r2SCAN gives Heusler MnCo2Ge a density of states within about 0.2 eV of the Fermi level of 0.319 states/eV per atom, a mean Fermi velocity of 5.357 10⁵ m/s, a spin polarisation near the Fermi level of 82.81 %, a shear modulus (Hill average) of 107.9 GPa, a Young's modulus (Hill average) of 277.3 GPa and an elastic constant C11 of 307.7 GPa.
PBEsol gives IrPt2NiSi4 (Pm) a density of states within about 0.2 eV of the Fermi level of 0.262 states/eV per atom.
PBE predicts that AlTaS4 (Cmmm) has a density of states within about 0.2 eV of the Fermi level of 0.155 states/eV per atom.
PBEsol predicts that NbWSi4 (C2/m) (+1.5% uniaxial strain along [010]) has a density of states within about 0.2 eV of the Fermi level of 0.259 states/eV per atom.
LDA predicts that CrFeCN (P3m1) (-0.8% biaxial strain in the (0001) plane) has a density of states within about 0.2 eV of the Fermi level of 0.646 states/eV per atom, a mean Fermi velocity of 2.424 10⁵ m/s, a spin polarisation near the Fermi level of -17.45 % and a largest spin moment on one atom of 1.432 μB.
SCAN predicts that Pd3AgCoIn (P3m1) has a density of states within about 0.2 eV of the Fermi level of 1.190 states/eV per atom, a spin polarisation near the Fermi level of -70.57 % and a largest spin moment on one atom of 2.168 μB.
WC gives AuCuIn8 (C222) (remark: doubtful: the k-mesh, or the interpolation on it, may be too coarse) a density of states within about 0.2 eV of the Fermi level of 0.386 states/eV per atom.
r2SCAN gives RuWCN (P3m1) a density of states within about 0.2 eV of the Fermi level of 0.451 states/eV per atom.
PBEsol predicts that Co2Pd (P-3m1) (+1.5% isotropic strain within the (0001) plane) has a density of states within about 0.2 eV of the Fermi level of 0.840 states/eV per atom, a mean Fermi velocity of 3.827 10⁵ m/s, a spin polarisation near the Fermi level of -60.66 % and a largest spin moment on one atom of 1.792 μB.
WC gives Ni3Cu2Al5 (P4/mmm) ([110] axis strained by +3%, remaining dimensions unchanged) (remark: doubtful: the k-mesh, or the interpolation on it, may be too coarse) a density of states within about 0.2 eV of the Fermi level of 0.279 states/eV per atom.
PBEsol gives MnP-type NiSi (Pnma) a density of states within about 0.2 eV of the Fermi level of 0.257 states/eV per atom.
r²SCAN+rVV10 predicts that AgCu2In (F-43m) has a density of states within about 0.2 eV of the Fermi level of 0.254 states/eV per atom and a mean Fermi velocity of 13.48 10⁵ m/s.
PBE+D3 predicts that CuZnCl4 (P-4m2) (-1.5% isotropic strain within the (001) plane) has a density of states within about 0.2 eV of the Fermi level of 0.417 states/eV per atom, a spin polarisation near the Fermi level of -91.60 % and a largest spin moment on one atom of 0.483 μB.
r2SCAN predicts that ZnAl2 (P-3m1) has a density of states within about 0.2 eV of the Fermi level of 0.328 states/eV per atom and a mean Fermi velocity of 13.35 10⁵ m/s.
SCAN predicts that ordered Hf0.5Zr0.25Ti0.25N (P2/m) (+2% isotropic strain within the (100) plane) has a density of states within about 0.2 eV of the Fermi level of 0.348 states/eV per atom.
r2SCAN predicts that Pb2TiNbO6 (P4/mmm) (lattice fixed to that of Pb2TiVO6) has a density of states within about 0.2 eV of the Fermi level of 0.196 states/eV per atom.